Simulation summary

compound	symmetry	theory	result	expt.
zinc disulfate	C2, No. 5	hybrid DFT (HSE06)	calculated lowest direct bandgap 6.94 eV; ρ 2.50 g/cm³; decomposition energy ΔEd (compound minus competing phases) 38 meV/atom	-
LiYZr2O6	Pmn21	hybrid DFT (HSE06)	calculated lowest direct bandgap 5.52 eV	-
Hf2MgCN2	P-3m1, No. 164	hybrid DFT (HSE06)	calculated lowest direct bandgap 1.28 eV; ρ 9.97 g/cm³; decomposition energy ΔEd (compound minus competing phases) 47 meV/atom	-
Cs2HgMnCl6	Fm-3m	r2SCAN+U	calculated lowest direct bandgap 1.04 eV	-
ordered CsCaBr0.5Cl2.5	P4/m, No. 83	hybrid DFT (HSE06)	calculated lowest direct bandgap 6.83 eV	-
copper silver selenide	P2_12_12_1, No. 19	hybrid DFT (HSE06)	calculated lowest direct bandgap 0.20 eV	-
ThAuN	I4_1/amd, No. 141	hybrid DFT (HSE06)	calculated lowest direct bandgap 0.63 eV	-
BiRb3Se3	P2_13, No. 198	HSEsol	calculated lowest direct bandgap 2.91 eV; ρ 4.52 g/cm³; decomposition energy ΔEd (compound minus competing phases) -49 meV/atom	-
demicheleite-(Cl) (bismuth sulfide chloride)	Pnma, No. 62	hybrid DFT (HSE06)	calculated lowest direct bandgap 2.68 eV	band gap = 1.89 eV (SbSI type)
disodium sulfide	Pnma, No. 62	hybrid DFT (HSE06)	calculated lowest direct bandgap 3.22 eV; ρ 2.04 g/cm³; decomposition energy ΔEd (compound minus competing phases) 41 meV/atom	Na2S (cubic, Fm-3m): density = 1.856 g/cm³ (287 K)
cubic perovskite cesium cadmium fluoride	-	hybrid DFT (HSE06)	calculated lowest direct bandgap 6.83 eV	-
ZnNaP	P6_3/mmc, No. 194	HSEsol	calculated lowest direct bandgap 1.92 eV; ρ 3.35 g/cm³; decomposition energy ΔEd (compound minus competing phases) -91 meV/atom	-
CsGaI4	I-4	hybrid DFT (HSE06)	calculated lowest direct bandgap 3.95 eV	-
BaYFe3O7	P312	DFT (r2SCAN)	calculated lowest direct bandgap 2.08 eV	-
Al2Ga3As3Te3	P31m, No. 157	hybrid DFT (HSE06)	calculated lowest direct bandgap 1.27 eV	-
As2O5	I213	hybrid DFT (HSE06)	calculated lowest direct bandgap 4.71 eV; ρ 2.51 g/cm³; decomposition energy ΔEd (compound minus competing phases) 173 meV/atom	As2O5 (phase not stated): density = 4.32 g/cm³ (amorphous powder)